Relaxed structures from a DFT study of O on N's site next to interstitial H in Si3N4 (P63/m)

They can include metastable forms and reference structures, such as a clean host or a free molecule. Learned potentials proposed many of the starting structures, and made any amorphous part.

A periodic cell (HN95OSi72, charge -2), relaxed in HSE06:
169
Lattice="0 -13.173 0 11.4082 -6.5865 0 -3.8027 6.5865 11.6245" pbc="T T T"
O 10.307 -6.395 0.214
Si 11.135 -17.141 0.707
N 8.629 -15.38 0.742
Si 5.422 -14.719 0.715
Si 10.024 -14.348 0.729
N 5.244 -12.983 0.711
N 1.359 -11.201 0.714
N 8.969 -11.214 0.73
Si 7.43 -10.404 0.726
N -0.01 -8.807 0.744
N 4.81 -8.788 0.73
Si 1.573 -8.131 0.732
Si 6.212 -7.754 0.733
Si 9.219 -7.672 0.733
N 1.411 -6.393 0.738
N 5.197 -4.601 0.726
Si 3.608 -3.912 0.73
N 1.015 -2.191 0.714
N 3.811 -2.194 0.724
Si 2.409 -1.168 0.717
N 7.627 -8.705 0.763
N 10.328 -17.634 2.183
Si 7.83 -15.906 2.19
N 6.244 -15.164 2.176
N 2.386 -13.388 2.171
N 9.996 -13.384 2.18
Si 5.201 -12.016 2.154
Si 2.191 -11.662 2.164
Si 9.813 -11.652 2.169
N 3.796 -10.998 2.169
N 6.589 -10.975 2.16
Si 4.009 -9.28 2.179
N 2.423 -8.573 2.185
N 10.047 -8.478 2.179
N 6.121 -6.793 2.186
Si 8.913 -5.628 2.214
Si 1.374 -5.429 2.182
Si 6.001 -5.069 2.191
N -0.004 -4.384 2.183
N 2.791 -4.42 2.181
N 7.589 -4.432 2.236
Si 0.174 -2.645 2.166
N 8.623 -15.358 3.64
Si 5.402 -14.698 3.615
Si 10.024 -14.339 3.628
N 5.228 -12.969 3.605
N 1.358 -11.212 3.625
N 8.978 -11.205 3.627
Si -0.253 -10.527 3.608
Si 7.396 -10.483 3.61
N -0.01 -8.8 3.633
N 4.819 -8.776 3.632
N 7.604 -8.775 3.639
Si 1.58 -8.124 3.631
Si 9.203 -8.089 3.627
Si 6.221 -7.742 3.628
N 1.408 -6.391 3.635
N 5.167 -4.608 3.647
Si 3.587 -3.907 3.636
N 1.027 -2.194 3.63
N 3.804 -2.191 3.628
Si 2.414 -1.16 3.625
N 9.002 -6.39 3.788
Si 5.193 -12.017 5.052
Si 2.205 -11.654 5.074
N 3.802 -10.984 5.069
N 6.589 -10.988 5.062
Si 4.015 -9.268 5.082
N 2.426 -8.564 5.086
N -1.408 -6.797 5.083
N 6.176 -6.789 5.085
Si 1.383 -5.439 5.086
Si -1.59 -5.069 5.074
Si 6.009 -5.063 5.091
N 0.004 -4.402 5.084
N 2.78 -4.412 5.089
N 7.597 -4.384 5.131
Si 0.211 -2.683 5.078
Si 7.814 -2.675 5.091
N -1.371 -1.989 5.095
N 6.23 -1.971 5.072
N 2.385 -0.207 5.081
N -1.019 2.19 5.11
Si 8.987 -5.416 5.156
N 8.625 -15.346 6.542
N 5.23 -12.967 6.492
N 1.388 -11.197 6.539
N 8.984 -11.206 6.526
Si -0.198 -10.493 6.547
Si 7.406 -10.477 6.506
N 0.007 -8.776 6.548
N 4.824 -8.763 6.532
N 7.616 -8.763 6.517
Si 1.6 -8.111 6.543
Si 9.211 -8.097 6.539
Si -1.38 -7.744 6.539
Si 6.226 -7.736 6.535
N 1.423 -6.386 6.541
N 5.17 -4.619 6.544
Si 3.589 -3.908 6.542
N 1.023 -2.189 6.536
N 3.8 -2.191 6.524
Si 5.397 -1.523 6.527
Si 2.417 -1.156 6.536
N 9.032 -6.374 6.597
Si 5.23 -12.01 7.94
N 6.597 -10.943 7.945
N 3.825 -10.986 7.975
Si 4.03 -9.27 7.991
N 2.441 -8.565 7.989
N -1.406 -6.798 7.992
N 6.183 -6.789 7.989
Si 1.391 -5.44 7.998
Si -1.598 -5.073 7.987
Si 6.013 -5.062 7.997
N 0.001 -4.409 7.986
N 2.781 -4.406 7.994
N 7.614 -4.398 8.009
Si 0.212 -2.692 7.987
Si 7.81 -2.679 7.995
N -1.364 -1.974 7.992
N 6.215 -2.022 7.961
N 2.374 -0.207 7.989
Si -2.404 1.165 8.03
Si 2.232 1.521 7.994
N -0.995 2.181 8.009
N 5.35 0.186 9.305
Si 7.394 -10.442 9.413
N 4.827 -8.772 9.443
N 7.627 -8.733 9.404
Si -1.384 -7.755 9.447
Si 6.22 -7.734 9.448
N -2.437 -4.611 9.431
N 5.164 -4.632 9.443
N 1.008 -2.201 9.439
N 3.785 -2.179 9.419
Si -2.192 -1.505 9.445
Si 5.404 -1.54 9.445
Si 2.397 -1.161 9.447
N -2.79 4.407 9.445
N 0.017 -8.781 9.453
Si 1.623 -8.126 9.458
N 1.446 -6.391 9.452
Si 3.592 -3.893 9.451
N -2.359 0.215 9.469
N 1.42 1.99 9.454
Si -0.179 2.673 9.461
N 6.526 -10.812 10.815
N 3.9 -11.106 10.943
Si 4.078 -9.372 10.907
N 2.468 -8.622 10.897
N -1.403 -6.798 10.891
N 6.189 -6.793 10.905
Si 1.403 -5.426 10.899
Si -1.61 -5.074 10.892
Si 6.012 -5.052 10.905
N -0.004 -4.41 10.891
N 2.787 -4.375 10.907
N 7.614 -4.4 10.902
Si 0.206 -2.692 10.9
Si 7.752 -2.66 10.898
N 6.152 -2.076 10.882
N -1.377 -1.979 10.902
N 2.269 -0.227 10.894
Si 5.389 0.982 10.858
Si -2.413 1.16 10.918
Si 2.261 1.497 10.912
N -0.997 2.167 10.906
H 4.439 -0.239 11.322
